Crystal; System; Functional; Remark; Isotropic hyperfine parameter a for ²⁷Al [MHz]; ²⁷Al anisotropic hyperfine constant b (A∥ = a + 2b) [MHz]
α-alumina; Mn substituting for Al, charge -1, spin 5/2, about C3 symmetry, nucleus: Al with 6 O at 1.85 to 1.99 Å, 3.41 Å from the atom with the most spin, mean of 3 alike; DD-PBE0 on HSE06 geometries; the isotropic part lacks core polarization; 1.23; 0.56
aluminum nitride; W substituting for Al, charge -1, spin 2, about Cs symmetry, nucleus: Al with 4 N at 1.83 to 1.90 Å, 3.32 Å from the atom with the most spin, mean of 2 alike; hybrid DFT (HSE06); "sensitive to the k-mesh; the isotropic part lacks core polarization"; 9.38; 0.51